{"formula": "tetragonal B₂V₃", "sg": "P4/mbm, No. 127", "case": "(100) slab, 8.5 Å film", "xc": "r2SCAN", "mean distance to the closest neighbouring atom [Å]": 2.030, "extent of the slab's atomic coordinates along the surface normal [Å]": 7.445, "closest atom–atom distance [Å]": 1.727}